DFT results

Task: estimate the DFT-PBEsol result for K$_{2}$Na$_{2}$SnO$_{4}$ (C2/m, No. 12).
Answer: formation energy -1.5 eV/atom

Task: estimate the r2SCAN-L result for Cd$_{2}$ZnSe$_{2}$Te (P3m1, No. 156) (remark: doubtful: it includes the strain energy of another functional's geometry).
Answer: formation energy -0.7 eV/atom

Q: What does DFT-HSE06 give for LuTiSn (P4/nmm, No. 129)?
A: The formation energy is -0.6 eV/atom.

Q: What does DFT-PBEsol give for MoP (Fm$\bar{3}$m, No. 225)?
A: The formation energy is -0.1 eV/atom.

Task: estimate the vdW-DF-cx result for Zn$_{3}$CdIn$_{2}$P$_{2}$N$_{8}$ (P1, No. 1) (remark: doubtful: it includes the strain energy of another functional's geometry).
Answer: formation energy -0.5 eV/atom

Q: What does SG4 give for Sr4Au4BiSb3 (P-43m)?
A: The formation energy is -0.7 eV/atom.

Task: estimate the DFT (LDA) result for Tl$_{2}$ZrBr$_{6}$ (R$\bar{3}$, No. 148).
Answer: formation energy -1.4 eV/atom

Task: estimate the BEEF-vdW result for Mo$_{2}$PtCu (Pmm2, No. 25).
Answer: formation energy 0.0 eV/atom

Task: estimate the rev-vdW-DF2 result for Ba4Si2SeS7 (P1) (remark: doubtful: it includes the strain energy of another functional's geometry).
Answer: formation energy -1.8 eV/atom

Q: What does PET-MAD-S 1.6 (machine-learned potential) give for ZnCd4Se5 (R3m)?
A: The formation energy is -0.8 eV/atom.

Task: estimate the MS1 result for Hf2SnS2Se4 (P3m1) (remark: doubtful: it includes the strain energy of another functional's geometry).
Answer: formation energy -1.1 eV/atom

Q: What does DFT-PBEsol give for LiInSeTe (R3m, No. 160)?
A: The formation energy is -0.7 eV/atom.

Q: What does MACE-MPA-0 (machine-learned potential) give for CrRh (P4/mmm, No. 123)?
A: The formation energy is 0.0 eV/atom.

Task: estimate the revTPSS result for Ca$_{2}$HgO$_{3}$ (R$\bar{3}$m, No. 166) (remark: doubtful: it includes the strain energy of another functional's geometry).
Answer: formation energy -2.1 eV/atom

Q: What does DFT-r2SCAN give for Cs$_{2}$AuH$_{5}$ (I4mm, No. 107)?
A: The formation energy is -0.2 eV/atom.

Task: estimate the SCAN+rVV10 result for Au$_{2}$CdSiSe$_{2}$Te$_{2}$ (C2, No. 5) (remark: doubtful: it includes the strain energy of another functional's geometry).
Answer: formation energy -0.2 eV/atom

Q: What does DFT (LDA) give for InNbO$_{4}$ (P2$_{1}$2$_{1}$2, No. 18)?
A: The formation energy is -2.5 eV/atom.

Q: What does DFT-HSE06 give for BaCd$_{2}$Sb (P4mm, No. 99)?
A: The formation energy is -0.4 eV/atom.

Task: estimate the r2SCAN+SOC result for W$_{4}$Cu (I4/mmm, No. 139).
Answer: formation energy 0.3 eV/atom

Q: What does MACE-MPA-0 (machine-learned potential) give for BaCdCu$_{2}$O$_{4}$ (Cmmm, No. 65)?
A: The formation energy is -1.2 eV/atom.

Q: What does rVV10 give for ZrTe$_{2}$Cl$_{2}$ (C2/m, No. 12)?
A: The formation energy is -1.2 eV/atom.

Task: estimate the DFT-r2SCAN result for Fe6IrRh2Au3 (C2/m).
Answer: formation energy 0.0 eV/atom

Task: estimate the DFT-HSE06 result for NiAlGe (F$\bar{4}$3m, No. 216) (remark: doubtful: it includes the strain energy of another functional's geometry).
Answer: formation energy -0.5 eV/atom

Task: estimate the MACE-MPA-0 (machine-learned potential) result for NbNiCd (F-43m).
Answer: formation energy 0.2 eV/atom